{"compound": "clean Si(001)-2×1 at an in-plane strain of +3.0%", "system": "reaction SiH2Cl2(g) → SiH2Cl* + Cl* (dissociative adsorption; the two halves go to facing atoms of two dimer rows) at whichever two nearby dimer atoms give the lowest path (bare Si and bare Si), 2.51 nm² surface cell", "method": "r2SCAN+rVV10", "remark": "a bare dimer is flat rather than buckled in some state; on this stretched face a flat dimer may be lower", "R(Si-Si) in the transition-state geometry, new bond [Å]": 3.28, "R(Cl-Si) in the transition-state geometry, new bond [Å]": 2.88, "transition-state interatomic distance of the Si–Cl bond broken in the reaction [Å]": 2.10, "lower bound on ν‡ (imaginary mode, absolute value) [cm⁻¹]": 72}